DFT results

Crystal & Symmetry & Case & Method & D(E) averaged from about 0.4 eV below to about 0.4 eV above E_F [states/eV per atom] & Total energy per atom referenced to zero strain [meV/atom] & Uniaxial stress (tension positive) [GPa] \\
\hline
Ti6Nb3FeRu2 & Cmmm & under uniaxial strain of -4.5% in the [100] direction, other dimensions fixed & PBEsol & 0.799 & 26.25 & -12.65 \\